1. Ti3Mg2O8 (space group P63mc): Boltzmann equation in r2SCAN+U relative contribution of phonon coherences to the lattice thermal conductivity at room temperature (BTE, r2SCAN+U) 18.86 %, average frequency-normalised phonon broadening at room temperature at the r2SCAN+U level 5.1 %, κ_l,avg (300 K, phonon BTE, r2SCAN+U) 5.00 W/m-K
2. In2CuAsS2 (space group I-4m2): HSE a-axis lattice thermal conductivity at room temperature (BTE, HSE06) 6.95 W/m-K, HSE06-BTE κ_l ∥ b at room temperature 6.95 W/m-K, lattice thermal conductivity along the c axis at room temperature (BTE, HSE06) 5.74 W/m-K, MFP below which phonons contribute 50% of κ_lat at room temperature (HSE06, BTE) 169.3 nm, HSE06-BTE average κ_lat at room temperature with no isotope scattering 6.56 W/m-K, four-phonon contribution to the total scattering rate of heat-carrying phonons at room temperature (HSE06) 18.2 %
3. HgPd3Hf2 (space group P4mm), (001)-oriented surface: r²SCAN specific surface energy 1.56 J m⁻²
4. Hf3ZrO (space group C2/m): r2SCAN, intrinsic part, bands filled at 300 K spin Hall conductivity (r2SCAN) -116 ħ/e S/cm, σ_SH (r2SCAN, spin ∥ spin current) 142 ħ/e S/cm